The F-F pair (F off-centre on a vacant Mo site) in Mo (Im-3m) (108-site supercell) was studied in DFT (r2SCAN) (remark: this method missed its lab check on indium's pairs in Cu and Ag; may include binding to the vacancy beside F; the two sharing one site, which wasn't tried, may be lower; the interaction reaches far, so further shells and periodic images may matter), where its E_bind for the most energetically favourable geometry found (positive if bound) equals 2.121 eV. Within PBEsol on rescaled r2SCAN geometries, the W-H pair (W on Ru's site and interstitial H) in Ru (P63/mmc) (96-site supercell) (remark: not checked against measurements) is found to have an E_bind for the most energetically favourable geometry found (positive if bound) of 0.022 eV. Interstitial N paired with Ir substituting for Cu in copper (Fm-3m) (108 atoms in the defect-free supercell) was studied in PBEsol on rescaled r2SCAN geometries (remark: not checked against measurements; may not be converged with the k-mesh), where its E_bind for the most energetically favourable geometry found (positive if bound) equals 0.023 eV.